{"formula": "Cs2Pb2Se3", "sg": "I2_13", "xc": "r2SCAN+rVV10", "volume [Å³/atom]": 45.4}
{"formula": "Ca15Cu16VO32", "sg": "Fmm2", "xc": "r2SCAN+U", "density [g/cm³]": 4.85, "energy above competing phases [meV/atom]": 61, "states at Fermi level [per eV per atom]": 0.08}
{"formula": "GdVO4", "sg": "I41/amd", "xc": "r2SCAN (on a learned potential's structures, which DFT didn't relax again where its forces were small, with any size correction from that potential's own relaxations)", "migration barrier for interstitial H along the easiest path [eV]": 0.378}
{"formula": "Cs3LaV2O8", "sg": "P-3m1", "case": "ion: Cu, by: interstitial, directions: 1", "xc": "a learned potential (on structures that it relaxed and DFT didn't)", "migration barrier for interstitial Cu along the easiest path, by a learned potential [eV]": 0.958}